formula  symmetry  system  method  remark  result
β-Si3N4  -  substitutional Au on the Si site, charge state -3, off-center Au, free-carrier scattering neglected, defect concentration 1×10²⁰ cm⁻³, 300 K, RTA  PBEsol (partly with r2SCAN force constants) + T-matrix and Boltzmann transport  the same calculation in r2SCAN missed its lab check on dopants that give free carriers; the defect's scattering is probably a little low; this method makes the pure crystal's conductivity far too high  phonon frequency f_50 at 50% of the accumulated κ_ph 5.3 THz; MFP at the 50% point of the phonon thermal conductivity accumulation function 22 nm
H-loss step HCO* → CO* + H* on the ScSi(010) slab (Sc/Si-terminated, bulk cell edges c < a < b)  -  -  harmonic transition-state theory on optB88-vdW//rev-vdW-DF2  the same calculation in rev-vdW-DF2 missed its lab check on barriers; the program warned about an electronic state  log10(k_1/s⁻¹), forward step, T = 200 °C 7.5; log10(k_1/s⁻¹), forward step, T = 300 °C 8.6; log10(k_1/s⁻¹), forward step, T = 400 °C 9.4; log10 of the reverse rate coefficient in s⁻¹ per surface site at 300 °C, for unit coverages of the reacting species 7.2
amorphous Ga-Zn oxide (Ga:Zn = 5:1)  -  O atom (bonded to 3 Ga at 1.84 to 1.93 Å) (the higher in coupling of 2 such), defect-free, quenched sample 2  LAK on r2SCAN geometries  such values missed their lab check; a learned potential made the glass  C_Q (e²qQ/h) of ¹⁷O 5.26 MHz
cation-deficient rocksalt Al0.67Sc0.33N with 6.25% Si and 2.08% compensating vacancies on the cation sublattice  -  unstressed, disorder represented by a single Al28Sc16Si3N48 quasirandom cell  PBEsol  not checked against measurements  a lattice parameter 4.203 Å
ScNi2Ga  Fm-3m  -  PBEsol  not checked against measurements  areal ballistic conductance for transport normal to the (001) plane 0.765 ×10¹⁵ S/m²; areal ballistic conductance for transport normal to the (110) plane 0.873 ×10¹⁵ S/m²; areal ballistic conductance for transport normal to the (111) plane 0.944 ×10¹⁵ S/m²; mean ballistic G/A, averaged over all planes 0.868 ×10¹⁵ S/m²
ScHCl2 adsorbed on Al3Sc(111) exposing both Al and Sc atoms  -  -  rev-vdW-DF2  -  sum of net atomic Bader charges over the adsorbate -0.79 e; ΔWF on adsorption, 1.16 nm² per adsorbate 0.03 eV; largest harmonic frequency of the adsorbed species 1059 cm-1
post-reactive complex in the gas-phase abstraction reaction of RuF5 with SiH3 to give RuF4 and SiH3F  -  quintet  ωB97X-D3(BJ)  -  entropy change from the isolated reactants at 298 K and 1 bar -117.0 J/(mol K); Hirshfeld fragment charge (first reactant) -0.27 e; excess of spin-up over spin-down electrons on the first reactant's atoms 3.99
Ga dangling bond (backed by three N) with added OH near the interface of Al2O3 on Al0.25Ga0.75N(0001)  -  0.8 Å from the Al2O3/Ga-face Al0.25Ga0.75N(0001) interface (interface 1), on the Al0.25Ga0.75N side  r2SCAN  one site in one model; the passivant also bonds to other atoms; this method missed its lab check  O-H bond distance, charge state 0 0.961 Å; harmonic O-H bond-stretching frequency, q = 0 3795 cm-1; anharmonic O–H stretch-mode frequency at charge state 0 3618 cm-1; harmonic ν(O-D) at q = 0 2763 cm-1; anharmonic fundamental O–²H stretch wavenumber, charge state 0 2668 cm-1